B3LYP-D4/C-PCM predicts that the TS1 structure for attack of HBr on Zn(OH)(H2O)2-SeH (a molecular model of ZnSe) leading to Zn–Se cleavage in water (3 further explicit waters, etchant at 1 mol/L, its parts already together, a path on which the metal first binds the new group; at this point: Zn-Br forms) has a Zn-Se distance (bond to the leaving group) of 2.391 Å, a magnitude of the imaginary frequency of 48 cm-1, a Zn-Br distance (forming bond) of 3.114 Å and an angle between the forming bond and the bond to the leaving group of 89 degrees.